According to r²SCAN ΔSCF on r²SCAN+rVV10 geometries, a C atom (bonded to 2 H, C and Ga; one of 3 alike) of gaseous triethylgallium (GaEt3) (isolated gas-phase molecule) (remark: its lab check passed, but lacked some of these elements) has a C 1s core ionization energy (vacuum-level reference, calibrated using one measured peak) of 289.48 eV, a C 1s BE shift from C with 4 bonded H neighbors in CH4 vapor of -1.36 eV, a C 1s initial-state shift vs. C bound to 4 H in CH4(g) of 0.01 eV and a screening term in ΔE_B(C 1s) relative to C bound to 4 H in CH4(g) of -1.37 eV.